Simulation summary

Calculations on the band of the rock of CH3 bonded to O (4 modes per cell) at the reacting site after the step O-H* + Si(nPr)(OMe)3 → O-Si(nPr)(OMe)2* + MeOH on amorphous SiO2 with 4.1 OH per nm² (1.5 nm² cell) with r²SCAN+rVV10 (remark: such values missed their lab check in r2SCAN+rVV10; one small patch, and a learned potential made the glass; the product may have lower forms) yield a mean harmonic wavenumber weighted by IR intensity of 1199 cm-1 and a harmonic frequency with H replaced by D of 925 cm-1.

With r²SCAN, we obtain for P on Si's site next to interstitial H in HfSiO4 [I41/amd] (charge 0, Cs symmetry, local vibrational mode: the 6th highest of 6, in a phonon gap) (remark: its lab check passed, but had no case like this) a harmonic frequency of 752 cm-1.

With HSE06 at r²SCAN's lattice, we obtain for Be(Hf) in monoclinic HfO2 [P21/c, #14] (charge -2, C1 symmetry, local vibrational mode: the highest of 2) (remark: its lab check passed, but had no case like this) a harmonic frequency of 1015 cm-1.

With GGA-PBEsol, we obtain for the band of the antisymmetric N-C stretch of CH3 bonded to N (mixed with the skeletal bend at Hf bonded to three N and Si; rock of CH3 bonded to N; 3 modes per cell) at the reacting site after the step Si-H* + Hf(NMe2)4 → Si-Hf(NMe2)3* + HNMe2 on dimerized 2×1 (100) surface of Si0.5Ge0.5 with one hydrogen atom chemisorbed on each dimer atom (in-plane cell area of 1.2 nm²) (remark: one random arrangement of the alloy; the product may have lower forms) a mean harmonic wavenumber weighted by IR intensity of 1181 cm-1.

Calculations on interstitial H in 2H-WS2 [P63/mmc] (2H polytype, at the measured lattice, charge +1, D3h symmetry, local vibrational mode: the 2nd highest of 3) with r²SCAN yield a harmonic frequency of 744 cm-1 and a harmonic frequency with the defect's H replaced by D of 542 cm-1.

Calculations on gaseous SiBrI2⁻ (singlet, anion of: bromodiiodosilyl radical) with ωB97X-D3(BJ) yield a harmonic frequency 1 of 6 (lowest to highest) of 70 cm-1, a harmonic frequency 2 of 6 (lowest to highest) of 79 cm-1, a harmonic frequency 3 of 6 (lowest to highest) of 108 cm-1, a harmonic frequency 4 of 6 (lowest to highest) of 301 cm-1, a harmonic frequency 5 of 6 (lowest to highest) of 311 cm-1 and a harmonic frequency 6 of 6 (lowest to highest) of 349 cm-1.

With r²SCAN, we obtain for a nearest-neighbor Ga(In)–H(i) pair in bixbyite In2O3 [Ia-3, #206] (charge +1, C1 symmetry, local vibrational mode: the 3rd highest of 4, a bend or wag of H across its bond to O) a harmonic frequency of 908 cm-1, a harmonic frequency with the defect's H replaced by D of 665 cm-1 and an ω_harm (¹⁶O→¹⁸O, one O at 0.98 Å from defect H) of 906 cm-1.

Calculations on a nearest-neighbor N(O)–V(Ga) pair in β-Ga2O3 [C2/m, #12] (charge +3, at a 4-fold site of Ga and a 3-fold site of O, C1 but nearly Cs symmetry, local vibrational mode: the 2nd highest of 3) with RPBE at r²SCAN's lattice (remark: its lab check passed, but had no case like this; the defect's name may not fit its relaxed structure) yield a harmonic frequency of 988 cm-1.

Calculations on the band of the wag of NH2 bonded to Al (one mode per cell) at the reacting site after the step N-H* + Hf(NMe2)4 → N-Hf(NMe2)3* + HNMe2 on AlN(10-10), with one NH2 on each top Al and one H on each top N (0.9 nm² cell) with GGA-PBEsol (remark: the product may have lower forms; less sure, as it couples to atoms that were held) yield a harmonic vibrational frequency of 651 cm-1.

With GGA-PBEsol, we obtain for P on Se's site next to interstitial H in 2H-WSe2 [P63/mmc] (2H polytype, at the measured lattice, charge 0, C3v symmetry, local vibrational mode: the 2nd highest of 4, a bend or wag of H across its bond to P, 2-fold degenerate) a harmonic frequency of 586 cm-1.

Calculations on a loss peak (mostly the Si-H stretch of SiH bonded to three Si) in the infrared difference spectrum (after less before, reacting groups only, field normal to the surface, 20 cm-1 line width) of the step Si-H* + BCl3 → Si-BCl2* + HCl on Si(100)-(2×1):H with one H bonded to each Si of every dimer (in-plane cell area of 1.2 nm²) with r²SCAN+rVV10 (remark: the product may have lower forms) yield a harmonic vibrational frequency of 2156 cm-1.

With HSE06 at r²SCAN's lattice, we obtain for a nearest-neighbor C(Al)–Ca(Al) pair in α-Al2O3 [R-3c, #167] (charge 0, C1 symmetry, local vibrational mode: the 3rd highest of 3, mostly of atoms other than the defect's C) (remark: its lab check passed, but had no case like this) a harmonic frequency of 1105 cm-1.

With GGA-PBEsol, we obtain for the band of the umbrella of CH3 bonded to C (mixed with the wag of CH2 bonded to C and N; 3 modes per cell) at the reacting site after the step O-H* + Hf(NEtMe)4 → O-Hf(NEtMe)3* + HNEtMe on (OH + H)/Ge(100)-(2×1) with one pair on every dimer and all pairs oriented alike along the row (in-plane cell area of 1.3 nm²) (remark: the product may have lower forms) a mean harmonic wavenumber weighted by IR intensity of 1332 cm-1.

Calculations on H(i) in baddeleyite (ZrO2) (charge -1, C1 symmetry, local vibrational mode: the 2nd highest of 3) with r²SCAN yield a harmonic frequency of 1346 cm-1 and a harmonic frequency with the defect's H replaced by D of 967 cm-1.

With rev-vdW-DF2, we obtain for the band of the umbrella of SiH3 bonded to C (mixed with the bend of SiH bonded to three C; one mode per cell) at the reacting site after the step SiH4(g) → SiH3* + H* (at two bonded surface atoms (bare Si and bare C)) on otherwise hydrogen-terminated 4H-SiC(11-20) surface (in-plane cell area of 1.1 nm²) (remark: the product may have lower forms) a harmonic vibrational frequency of 951 cm-1.

Calculations on C on Si's site next to interstitial H in β-Si3N4 [P63/m] (charge -1, Cs symmetry, local vibrational mode: the 2nd highest of 4 found about its light atoms, a bend or wag of H across its bond to C) with HSE06 at r²SCAN's lattice (remark: the defect has a further local mode, which wasn't calculated) yield a harmonic frequency of 1441 cm-1.

With ωB97X-D3(BJ), we obtain for gaseous SiClI⁻ (doublet, anion of: chloroiodosilylene) a harmonic frequency 1 of 3 (lowest to highest) of 115 cm-1, a harmonic frequency 2 of 3 (lowest to highest) of 285 cm-1 and a harmonic frequency 3 of 3 (lowest to highest) of 409 cm-1.

Calculations on the band of the bend of OH bonded to three La (the 2nd highest in wavenumber of 6 such; one mode per cell) on hydroxylated hexagonal La2O3(0001), with 10.0 OH per nm² (1.2 nm² cell) with GGA-PBEsol (remark: such values missed their lab check in r2SCAN+rVV10; one of several forms of this termination) yield a harmonic vibrational frequency of 941 cm-1.

Calculations on the band of the Cu-S stretch of S bonded to C and two Cu (mixed with the skeletal bend at S bonded to C and two Cu; skeletal bend at CH2 bonded to C and S; one mode per cell) at the reacting site after the step EtSH → SEt* + H* (EtSH dissociates at a bond to H) on bare (111)-oriented Cu (in-plane cell area of 0.9 nm²) with GGA-PBEsol (remark: such values missed their lab check in r2SCAN+rVV10; the product may have lower forms) yield a harmonic vibrational frequency of 350 cm-1.

With GGA-PBEsol, we obtain for the band of the S-H stretch of SH2 bonded to Zn (the 6th highest in wavenumber of 6 such; one mode per cell) on zinc-blende ZnS(110), with one H2S for each top Zn, a third of them split into SH and H (1.2 nm² cell) a harmonic vibrational frequency of 1871 cm-1.

With GGA-PBEsol, we obtain for the band of the symmetric Zn-F stretch of F bonded to three Zn (mixed with the motion of the slab's own bonds; 6 modes per cell) on fluorinated wurtzite ZnO(0001), with 5.6 bridging F per nm² (in-plane cell area of 1.1 nm²) (remark: such values missed their lab check in r2SCAN+rVV10; the slab has an unscreened polarization field; less sure, as it couples to atoms that were held) a mean harmonic wavenumber weighted by IR intensity of 355 cm-1.

Calculations on gaseous MgF2⁺ (doublet, cation of: magnesium difluoride) with ωB97X-D3(BJ) yield a harmonic frequency 1 of 3 (lowest to highest) of 330 cm-1, a harmonic frequency 2 of 3 (lowest to highest) of 473 cm-1 and a harmonic frequency 3 of 3 (lowest to highest) of 680 cm-1.

With PBEsol at r²SCAN's lattice, we obtain for a nearest-neighbor Sn(Ga)–O(i) pair in InGaZnO4 [P2/m, #10] (Ga and Zn ordered in rows, charge -1, Cs symmetry, local vibrational mode: the 2nd highest of 2 found about its light atoms, mainly a stretch of Sn-O) (remark: its lab check passed, but had no case like this; further local modes may be missing) a harmonic frequency of 707 cm-1.

With HSE06 at r²SCAN's lattice, we obtain for a nearest-neighbor Fe(Ga)–Si(Ga) pair in hexagonal GaN (charge +1, C1 symmetry, local vibrational mode: the 2nd highest of 7) (remark: may lie within the host's longitudinal optical band) a harmonic frequency of 783 cm-1.

Calculations on gaseous MoO2I (name: iododioxomolybdenum) with ωB97X-D3(BJ) yield a harmonic frequency 1 of 6 (lowest to highest) of 104 cm-1, a harmonic frequency 2 of 6 (lowest to highest) of 141 cm-1, a harmonic frequency 3 of 6 (lowest to highest) of 232 cm-1, a harmonic frequency 4 of 6 (lowest to highest) of 374 cm-1, a harmonic frequency 5 of 6 (lowest to highest) of 1029 cm-1 and a harmonic frequency 6 of 6 (lowest to highest) of 1085 cm-1.

Calculations on gaseous OBr2 (name: oxygen dibromide) with ωB97X-D3(BJ) yield a harmonic frequency 1 of 3 (lowest to highest) of 191 cm-1, a harmonic frequency 2 of 3 (lowest to highest) of 584 cm-1 and a harmonic frequency 3 of 3 (lowest to highest) of 732 cm-1.

Calculations on gaseous Cd(OH) (name: hydroxocadmium) with ωB97X-D3(BJ) yield a harmonic frequency 1 of 3 (lowest to highest) of 494 cm-1, a harmonic frequency 2 of 3 (lowest to highest) of 715 cm-1 and a harmonic frequency 3 of 3 (lowest to highest) of 3867 cm-1.